Simulation summary

Formula, Space group, System, Functional, Remark, Formation energy [eV]
SrNiCuSi, P-6m2, "point defect Ni_Cu^0, 32 atoms per supercell, pure elements as reference", DFT-r2SCAN, -, -0.36
TiMoPd6, Pmm2, "point defect v_Ti^0, 32 atoms per supercell, pure elements as reference", DFT-HSE06, doubtful: it includes the strain energy of another functional's geometry, 3.78
Fe5GaAl2, I4/mmm, "point defect v_Al^0, 32 atoms per supercell, pure elements as reference", PET-OMat-S (machine-learned potential), -, 2.25
La2Rh3Ge, P6_3/mmc, "point defect v_Rh^0, 36 atoms per supercell, pure elements as reference", r²SCAN+SOC, doubtful: it includes the strain energy of another functional's geometry, 1.85
ScFeSi, P4/nmm, "point defect Sc_i^0, 24 atoms per supercell, pure elements as reference", AM05, doubtful: it includes the strain energy of another functional's geometry, 2.15
ScHfPtPd, F-43m, "point defect v_Pt^0, 32 atoms per supercell, pure elements as reference", DFT-PBEsol, -, 3.12
Y2ScInO, P4/mmm, "point defect Y_In^0, 30 atoms per supercell, pure elements as reference", DFT (LDA), doubtful: it includes the strain energy of another functional's geometry, 2.59
Pb4S3Te, Amm2, "point defect Pb_Te^0, 32 atoms per supercell, pure elements as reference", DFT-r2SCAN, -, 2.60
In3AlP2Sb2, Fmm2, "neutral Sb interstitial, 32-atom cell, from the pure elements", DFT-HSE06, doubtful: it includes the strain energy of another functional's geometry, 3.12
Sc6PtP2Se3, P-1, "point defect v_Se^0 (site 2 of 2), 36 atoms per supercell, pure elements as reference", optPBE-vdW, doubtful: it includes the strain energy of another functional's geometry, 4.14
CdZn3S3Se, P3m1, "point defect O_i^0, 32 atoms per supercell, pure elements as reference", DFT-PBEsol, -, -0.14
Al2 Bi1 La1 O6, R3, "neutral Bi-on-Al antisite defect (site 2 of 2), 40 atoms per supercell, pure elements as reference", DFT-HSE06, -, 9.94
MnPd2O6, P-31m, "point defect v_Pd^0, 27 atoms per supercell, pure elements as reference", rVV10, -, 3.32
HfNb2AlC2, P6_3/mmc, "point defect O_i^0, 48 atoms per supercell, pure elements as reference", N12, doubtful: it includes the strain energy of another functional's geometry, -2.15
YLuS3, Cmcm, "point defect Lu_i^0, 30 atoms per supercell, pure elements as reference", PET-MAD-S 1.6+D3(BJ) (machine-learned potential), -, 1.87
Zr6AuSn2, P31m, "point defect v_Zr^0 (13-fold site), 27 atoms per supercell, pure elements as reference", DFT-HSE06, doubtful: it includes the strain energy of another functional's geometry, 3.39